Computed values

orthorhombic AlN₆Sc₅ (#65) by r2SCAN -> cell parameter a 4.465 Å, b lattice parameter 13.27 Å, unit-cell edge length c 4.463 Å